{"compound": "SnCuPd2", "space_group": "P4/mmm, No. 123", "system": "bismuth substituting for tin, 1 out of 8", "method": "SOGGA11", "electronic DOS in a window of about ±0.4 eV centered on the Fermi energy [states/eV per atom]": 0.447}
{"compound": "Ta2TiZrSi8", "space_group": "Amm2, No. 38", "system": "neutral vacancy on the silicon sublattice (next to 4 Si, 2 Ta and 2 Ti), 36-atom supercell", "method": "PBEsol", "remark": "doubtful: it relaxed to a cell whose proportions differ from the given one's by over 8%", "electronic DOS in a window of about ±0.4 eV centered on the Fermi energy [states/eV per atom]": 0.348}
{"compound": "Mo5W5Nb2", "space_group": "C2/m, No. 12", "method": "HSE06", "electronic DOS in a window of about ±0.4 eV centered on the Fermi energy [states/eV per atom]": 0.342}
{"compound": "Hf3AlN2", "space_group": "P63/mmc", "system": "Ge substituting for Al, 1 in 8", "method": "r2SCAN", "electronic DOS in a window of about ±0.4 eV centered on the Fermi energy [states/eV per atom]": 0.291}
{"compound": "CoRuSr2O6", "space_group": "C2/m, No. 12", "system": "neutral vacancy on the cobalt sublattice, 40-atom supercell", "method": "PBEsol", "electronic DOS in a window of about ±0.4 eV centered on the Fermi energy [states/eV per atom]": 0.626}
{"compound": "Ni4PdCo3", "space_group": "Pmm2, No. 25", "system": "gold substituting for cobalt (next to 6 Co, 2 Ni and 4 Pd), 1 out of 12", "method": "PBEsol", "electronic DOS in a window of about ±0.4 eV centered on the Fermi energy [states/eV per atom]": 1.194, "spin polarization near the Fermi level [%]": -64.72, "net spin magnetic moment per cell [μB]": 30.21, "largest on-site spin moment [μB]": 1.804}
{"compound": "niobium", "system": "lutetium substitutional, 1 out of 32", "method": "r2SCAN", "electronic DOS in a window of about ±0.4 eV centered on the Fermi energy [states/eV per atom]": 1.385}
{"compound": "Sc6YLa", "space_group": "P-6m2, No. 187", "system": "zirconium substituting for scandium (site 2 of 2), dopant: Zr, 8.33%", "method": "r2SCAN+rVV10", "electronic DOS in a window of about ±0.4 eV centered on the Fermi energy [states/eV per atom]": 1.546}
{"compound": "cubic cobalt(II) oxide", "space_group": "Fm-3m, No. 225", "experimental value": "C11 261.2 GPa (rock salt, single crystal), C12 144 GPa, C44 83 GPa (rock salt, single crystal), ordered moment 3.8 μB (for Co, bulk)", "method": "r2SCAN", "electronic DOS in a window of about ±0.4 eV centered on the Fermi energy [states/eV per atom]": 1.321, "spin polarization near the Fermi level [%]": -94.02, "elastic constant C11 [GPa]": 406.8, "elastic constant C12 [GPa]": 115.0, "elastic constant C44 [GPa]": -7.83, "largest on-site spin moment [μB]": 2.690}
{"compound": "Rh4YGe2", "space_group": "P42/mnm, No. 136", "system": "platinum substituting for rhodium, 1 out of 16", "method": "HSE06", "electronic DOS in a window of about ±0.4 eV centered on the Fermi energy [states/eV per atom]": 0.441}
{"compound": "PtCaSiGe2", "space_group": "I4mm, No. 107", "system": "lanthanum substituting for calcium, dopant: La, 10%", "method": "r2SCAN+D3(BJ)-ATM", "electronic DOS in a window of about ±0.4 eV centered on the Fermi energy [states/eV per atom]": 0.309}
{"compound": "Al2Ag3Sc", "space_group": "P63/mmc, No. 194", "system": "neutral interstitial carbon, 36-atom supercell", "method": "HISS", "electronic DOS in a window of about ±0.4 eV centered on the Fermi energy [states/eV per atom]": 0.277}
{"compound": "Pd2SrSiAs", "space_group": "I4mm, No. 107", "system": "neutral vacancy on the arsenic sublattice, 25-atom supercell", "method": "HSE06", "electronic DOS in a window of about ±0.4 eV centered on the Fermi energy [states/eV per atom]": 0.371}
{"compound": "InTiSc2O", "space_group": "P4/mmm, No. 123", "method": "PBEsol", "electronic DOS in a window of about ±0.4 eV centered on the Fermi energy [states/eV per atom]": 0.791, "spin polarization near the Fermi level [%]": 1.38, "largest on-site spin moment [μB]": 0.105}
{"compound": "Hf4SiN2", "space_group": "Cmcm", "method": "HSE06", "electronic DOS in a window of about ±0.4 eV centered on the Fermi energy [states/eV per atom]": 0.292}
{"compound": "Nb5Ir7", "space_group": "Pmm2", "system": "neutral Nb vacancy (site 3 of 3), 24-atom cell", "method": "HSE06", "electronic DOS in a window of about ±0.4 eV centered on the Fermi energy [states/eV per atom]": 0.647}
{"compound": "Ga2AlN2As", "space_group": "Imm2", "method": "optB86b-vdW", "electronic DOS in a window of about ±0.4 eV centered on the Fermi energy [states/eV per atom]": 0.100}
{"compound": "AuRh2La2", "space_group": "Cmmm, No. 65", "method": "r2SCAN", "electronic DOS in a window of about ±0.4 eV centered on the Fermi energy [states/eV per atom]": 0.600}
{"compound": "TiPd12Sn3", "space_group": "P4/mmm", "method": "TM", "electronic DOS in a window of about ±0.4 eV centered on the Fermi energy [states/eV per atom]": 0.338}
{"compound": "Sn6Se2S3", "space_group": "C2, No. 5", "method": "r2SCAN", "electronic DOS in a window of about ±0.4 eV centered on the Fermi energy [states/eV per atom]": 0.272}
{"compound": "SnPd12Sc3", "space_group": "P4/mmm, No. 123", "system": "neutral vacancy on the palladium sublattice (site 2 of 5), 32-atom supercell", "method": "PBEsol", "electronic DOS in a window of about ±0.4 eV centered on the Fermi energy [states/eV per atom]": 0.606}
{"compound": "GaFe8Hf3", "space_group": "Cm, No. 8", "system": "neutral iron-on-hafnium antisite defect (next to 12 Fe, 3 Ga and 1 Hf), 36-atom supercell", "method": "PBEsol", "electronic DOS in a window of about ±0.4 eV centered on the Fermi energy [states/eV per atom]": 0.858, "spin polarization near the Fermi level [%]": -1.50, "net spin magnetic moment per cell [μB]": 40.67, "largest on-site spin moment [μB]": 2.771}
{"compound": "Sn2CuNi", "space_group": "Pmma, No. 51", "system": "neutral vacancy on the nickel sublattice, 32-atom supercell", "method": "BLYP", "electronic DOS in a window of about ±0.4 eV centered on the Fermi energy [states/eV per atom]": 0.473}
{"compound": "YRu4P2", "space_group": "P42/mnm", "system": "Os substituting for Ru, 1 in 16", "method": "v2-sregTM", "electronic DOS in a window of about ±0.4 eV centered on the Fermi energy [states/eV per atom]": 0.743}